Simulation summary

Crystal, Space group, Case, Theory, Shortest helium-rhodium distance [angstrom]
Rh, "Fm-3m, cubic", "point defect He_i, a further low-energy defect structure, 4 Rh adjacent to the He atom, which lies 1.65 Å from the closest ideal Rh site", r2SCAN, 1.87